{"formula": "the gas-phase dissociative ionization e⁻ + Si(CH2Ph)F3 → SiF3 + CH2Ph⁺ + 2 e⁻", "xc": "PBE0-D3(BJ)//ωB97X-D3(BJ)", "remark": "not checked against measurements", "thermochemical threshold energy at 0 K [eV]": 10.86}
{"formula": "gas-phase ion-pair formation e⁻ + Te(SiMe3)Cl → Te(SiMe3)⁺ + Cl⁻ + e⁻", "xc": "B2GP-PLYP-D3(BJ)//ωB97X-D3(BJ)", "remark": "not checked against measurements", "thermochemical threshold energy at 0 K [eV]": 6.92}
{"formula": "gas-phase dissociative ionization e⁻ + MgCl(OMe) → MgCl + OCH3⁺ (rearranged) + 2 e⁻", "xc": "ωB97M-V//ωB97X-D3(BJ)", "remark": "not checked against measurements", "thermochemical threshold energy at 0 K [eV]": 11.21}
{"formula": "gas-phase ion-pair formation e⁻ + SnCl3(OPh) → SnCl2(OPh)⁺ (rearranged) + Cl⁻ + e⁻", "xc": "B2GP-PLYP-D3(BJ)//ωB97X-D3(BJ)", "remark": "not checked against measurements", "thermochemical threshold energy at 0 K [eV]": 7.30}
{"formula": "the gas-phase dissociative ionization e⁻ + V(NEtMe)3 → V(NEtMe)2 + NEtMe⁺ (rearranged) + 2 e⁻", "xc": "ωB97M-V//ωB97X-D3(BJ)", "remark": "not checked against measurements", "thermochemical threshold energy at 0 K [eV]": 8.18}
{"formula": "the gas-phase dissociative ionization e⁻ + RuOF → RuF⁺ + O + 2 e⁻", "xc": "ωB97M-V//ωB97X-D3(BJ)", "remark": "not checked against measurements; a ground state's spin is unsure", "thermochemical threshold energy at 0 K [eV]": 13.21}
{"formula": "gas-phase negative ion formation via e⁻ + AsO2 → AsO⁻ + O", "xc": "B2GP-PLYP-D3(BJ)//ωB97X-D3(BJ)", "remark": "not checked against measurements", "thermochemical threshold energy at 0 K [eV]": 2.33}
{"formula": "gas-phase SiH3⁺ formation via e⁻ + Si(SiH3)Cl2 → SiCl2 + SiH3⁺ + 2e⁻", "xc": "PBE0-D3(BJ)//ωB97X-D3(BJ)", "remark": "not checked against measurements", "thermochemical threshold energy at 0 K [eV]": 9.92}
{"formula": "polar dissociation of an isolated TiCl(NH2)2 molecule to TiCl(NH2)⁺ and NH2⁻ by electron impact", "xc": "PBE0-D3(BJ)//ωB97X-D3(BJ)", "remark": "not checked against measurements", "thermochemical threshold energy at 0 K [eV]": 10.55}
{"formula": "gas-phase dissociative ionization e⁻ + Si(nBu)Cl2 → SiCl2 + nBu⁺ (rearranged) + 2 e⁻", "xc": "B2GP-PLYP-D3(BJ)//ωB97X-D3(BJ)", "remark": "not checked against measurements", "thermochemical threshold energy at 0 K [eV]": 9.00}
{"formula": "gas-phase dissociative ionization e⁻ + NiCl2(py) → NiCl2⁺ + pyridine + 2 e⁻", "case": "py: pyridine", "xc": "ωB97M-V//ωB97X-D3(BJ)", "remark": "not checked against measurements; a ground state's spin is unsure; spin-contaminated", "thermochemical threshold energy at 0 K [eV]": 12.77}
{"formula": "dissociative attachment (e + Rh(O2CH) → O2CH⁻ + Rh, gas phase)", "xc": "B2GP-PLYP-D3(BJ)//ωB97X-D3(BJ)", "remark": "not checked against measurements; a ground state's spin is unsure; an atom's spin-orbit lowering may be too small", "thermochemical threshold energy at 0 K [eV]": 0.20}
{"formula": "gas-phase dissociative ionization e⁻ + GeCl4(NHMe2) → GeCl3(NHMe2)⁺ + Cl + 2 e⁻", "xc": "ωB97M-V//ωB97X-D3(BJ)", "remark": "not checked against measurements", "thermochemical threshold energy at 0 K [eV]": 9.38}
{"formula": "electron-impact ion-pair formation from gas-phase SeO2Br2 giving SeOBr2⁺ and O⁻", "xc": "r2SCAN-D4//ωB97X-D3(BJ)", "remark": "not checked against measurements", "thermochemical threshold energy at 0 K [eV]": 11.14}
{"formula": "the gas-phase dissociative electron attachment e⁻ + ZnMe(nBu) → Zn(nBu) + CH3⁻", "xc": "ωB97M-V//ωB97X-D3(BJ)", "remark": "not checked against measurements", "thermochemical threshold energy at 0 K [eV]": 3.09}
{"formula": "dissociative electron ionisation of an isolated MoH3 molecule giving neutral MoH2, H⁺ and 2 outgoing electrons", "xc": "CCSD(T)//ωB97X-D3(BJ)", "remark": "not checked against measurements", "thermochemical threshold energy at 0 K [eV]": 16.02}